GdO2 (C2/m, monoclinic) | hybrid DFT (HSE06) | computed maximum bandgap in the neighbourhood of the Fermi energy 5.454 eV | computed energy gap between occupied and unoccupied states 5.454 eV | largest local spin magnetic moment μ_spin 6.926 Bohr magnetons
ordered Hf0.5Zr0.5S2 (Cm, monoclinic) | r²SCAN+D3(BJ) | computed electronic band gap 1.31 eV